{"compound": "Cu2HfO5", "space_group": "P21", "method": "r2SCAN meta-GGA", "volume [Å³/atom]": 12}
{"compound": "GeO2Ti2", "space_group": "C2/m, No. 12", "method": "r2SCAN meta-GGA", "density [g/cm³]": 5.40, "energy above competing phases [meV/atom]": 84, "cohesive energy [eV/atom]": 6.00, "states at Fermi level [per eV per atom]": 0.41}
{"compound": "CrTa17N9", "space_group": "Cm", "system": "double counting: following, bands: pbesol, kelvin: 600", "method": "PBEsol+DMFT at 600 K", "magnetic ions' share of the states at the poorer edge of the gap by DMFT, taken as 0 if there is no gap or a wide band sets it [%]": 0.00}
{"compound": "CrTaTi", "space_group": "C2, No. 5", "method": "r2SCAN meta-GGA", "density [g/cm³]": 9.62, "energy above competing phases [meV/atom]": 52, "cohesive energy [eV/atom]": 5.33, "states at Fermi level [per eV per atom]": 0.74}
{"compound": "B7Se3", "space_group": "C2/m, No. 12", "method": "HSE06 hybrid DFT", "theoretical band gap [eV]": 0.5}
{"compound": "O4SrV2", "space_group": "I4_1/amd, No. 141", "method": "r2SCAN+U", "theoretical least direct gap [eV]": 1.21}
{"compound": "copper(I) ferrite", "space_group": "I4_1cd, No. 110", "method": "r2SCAN+U", "density [g/cm³]": 4.17, "energy above competing phases [meV/atom]": 194, "measured": "CuFeO2 (delafossite, R-3m): density 5.41 g/cm³"}
{"compound": "GeLiTe2", "space_group": "P-1, No. 2", "system": "(011) surface plane", "method": "r2SCAN+rVV10", "surface energy [J/m2]": 0.3}